Task: estimate the DFT (PBEsol) result for Sc2ZnO4 [R3m, #160].
Answer: volume per atom 12 Å^3/atom

Q: What does DFT (PBEsol) give for ordered Ba0.75Sr0.25Mg [Im-3m, #229]?
A: The volume per atom is 38 Å^3/atom.